Computed values

transition-state theory on ωB97M-V//r2SCAN+rVV10 gives the reaction O-H* + Hf(MeCp)2Me(OMe) → O-Hf(MeCp)2(OMe)* + CH4 (Hf(MeCp)2Me(OMe) = methoxo(methyl)bis(methylcyclopentadienyl)hafnium) at a full inhibitor layer of bis(dimethylamino)dimethylsilane (bound by SiMe2(NMe2)2 + H* → SiC4H12N* + C2H7N; 1.7 per nm²) on a-HfO2 with an OH site density of 6.7 sites/nm² (1.19 nm² cell, gas at 10 Pa) (remark: not checked against measurements; a surface atom is drawn up, over an unknown barrier; an unconfirmed saddle; one patch of a glass that a learned potential made; the separated products may be too high; with estimated vibrations) a common logarithm of the net per-site reaction rate in s⁻¹ at 150 °C, competition from other reactions ignored of -21.2, a common logarithm of the net per-site reaction rate in s⁻¹ at 250 °C, competition from other reactions ignored of -18.1 and a common logarithm of the net per-site reaction rate in s⁻¹ at 350 °C, competition from other reactions ignored of -16.0.

r2SCAN predicts that an O atom (bonded to 1 In and 2 Ga; to 2 In and 2 Ga without the defect; 2.60 Å from the defect) at interstitial H (charge +1; as a hydroxyl; nearest metals Zn at 2.4 Å, Zn at 2.5 Å, Zn at 2.6 Å, Ga at 2.6 Å and In at 2.6 Å) in amorphous InGaZnO4 (cooled at 270 K/ps) (remark: not checked against measurements; a learned potential made the glass; without the cell's charged background, about 0.2 eV higher per unit of positive charge; with the core hole its sign may differ) has an initial-state chemical shift of the O 1s binding energy from its mean in the defect-free film of -0.01 eV and a change in the atom's initial-state O 1s binding energy on introducing the defect of 0.06 eV.